Calculated properties

* BiCuO(AsO4) in P-1: r²SCAN+U occupation n_4s per As atom 0.5, As 4s-band center vs. VBM (occupied states) -8.69 eV, occupation n_4p per As atom 1.2, As 4p-band center vs. VBM (occupied states) -4.90 eV, occupation n_2p per O atom 5.0, O 2p-band center vs. VBM (occupied states) -2.71 eV
* Ir2AgZn3 in Cmmm: r2SCAN meta-GGA lightness in the CIE L*a*b* color space 80, a* (CIELAB colour) -2, b* value 5, C*_ab 6